DFT results

- CoAg [P-6m2]: PET-OMat-S (machine-learned potential) min. optical phonon freq. at Γ (imag. as negative) 84.40 cm^-1